{"formula": "pyridine adsorbed on β-Si3N4(0001) with 6.0 Si-H and 6.0 NH per nm²", "case": "coverage 0.67 per nm², intact", "xc": "r2SCAN+rVV10", "shortest nonbonded C···H distance between adsorbate C and surface H [Å]": 2.45}